r2SCAN+rVV10 gives CdI2-type zirconium(IV) telluride a barrier to sliding of 3.64 meV/Å² and a barrier to sliding, at the harder gap if there are two of 3.64 meV/Å².

r2SCAN gives intermetallic SrNiIn₄ in Cmcm, no. 63 a calculated band gap of 0.00 eV.